DFT results

PET-OMat-S (machine-learned potential) predicts that Co2La2O3S2 in I4/mmm (remark: not the ground state) has a volume of 16.3 Å³/atom.
r2SCAN+D3(BJ)-ATM gives AgLiPd2Hf2 in Amm2 a theoretical band gap of 0.00 eV.
PET-OMat-S (machine-learned potential) gives MoTa7 in Cmmm ((010) biaxial strain, ε∥ = -2.4%, ε⊥ = 0) a lowest optical phonon at the zone centre (negative if imaginary) of 95.97 cm⁻¹.
vdW-DF-cx gives Sr2LaNi in P4mm a formation energy of 0.02 eV/atom.
MACE-MPA-0 (machine-learned potential) predicts that TaTi2WC4 in R3m has a bulk modulus of 320 GPa.
DFT-r2SCAN gives In2CN2O2 in P6_3/mmc a lowest optical phonon at the zone centre (negative if imaginary) of 19.20 cm⁻¹, a mean electronic relative permittivity of 4.386, a long-wavelength refractive index (mean over directions) of 2.094 and a birefringence (extraordinary less ordinary index) of 0.392.
DFT-HSE06 predicts that CuNiRhSi in F-43m (remark: doubtful: a missing or small moment may come from starting with too little spin, or none) has a density of states within about 0.2 eV of the Fermi level of 0.392 states/eV per atom and a mean Fermi velocity of 5.802 10⁵ m/s.
DFT-r2SCAN predicts that Zn3Cd4Te7 in R3m has a hole mass (harmonic mean over directions) of 0.259 m_e.
r2SCAN+D3(BJ) predicts that CaLiAs in P-6m2 has a volume of 21.0 Å³/atom.
r2SCAN+rVV10 predicts that Zr2HfCN2 in Imm2 has a density of states within about 0.2 eV of the Fermi level of 0.267 states/eV per atom.
DFT-PBEsol predicts that InLiNa2Br2Cl4 in P1 (uniaxially strained by +1.6% along [100]) has a lowest optical phonon at the zone centre (negative if imaginary) of 51.07 cm⁻¹, a mean electronic relative permittivity of 2.891 and a long-wavelength refractive index (mean over directions) of 1.700.
DFT-HSE06 predicts that Ga2AlSb3 in I-4m2 (+3.6% uniaxial strain along [100]) has a theoretical smallest direct gap of 0.797 eV.